Calculated properties

1. ferroelectric orthorhombic hafnia, interstitial H atom, overall spin moment 1 μB when the defect charge is 0, 0 μB when it is -1, metastable arrangement when it is 0: HISS + one-dimensional multiphonon theory with HSE06 coupling (remark: one charge is never the lowest (negative U); such values missed their lab check badly, and real capture can be far faster) direct multiphonon capture cross-section at 300 K (electron capture at charge 0) 4.7e-17 cm²